DFT results

With LAK on r2SCAN geometries, we obtain for MgZnO₂:Ce (space group Pmc2₁) with Ce substituting 6.25% of Mg, [Ce_Mg] = 1.3×10²¹ cm⁻³ (ordered alloy, neutral dopants in a periodic supercell, undoped r2SCAN lattice parameters, without SOC) (remark: not checked against measurements) a mean energy of the second-lowest majority-spin Ce f level in the conduction band (above the valence band edge) of 4.80 eV, a bottom of the second-lowest majority-spin Ce f level in the conduction band (above the valence band edge) of 4.45 eV, a top of the second-lowest majority-spin Ce f level in the conduction band (above the valence band edge) of 5.28 eV, a filling of the second-lowest majority-spin Ce f level in the conduction band of 0.0 % and a share on Ce of the second-lowest majority-spin Ce f level in the conduction band of 83 %.